paramontroseite VO2 (Pnma); r²SCAN; density 4.35 g/cm^3; energy above the convex hull of competing phases 68 meV atom⁻¹; cohesive energy (E_coh) 6.02 eV/atom; total DOS at the Fermi energy 0.41 per eV per atom [measured: density = 4 g/cm³ (paramontroseite, orthorhombic); VO2 (monoclinic, P21/c): cohesive energy = 5.9241 eV per atom (0 K)]
NbMo7AsSe (P4mm); r²SCAN+D4; density 9.13 g/cm^3; energy above the convex hull of competing phases 145 meV atom⁻¹; total DOS at the Fermi energy 0.58 per eV per atom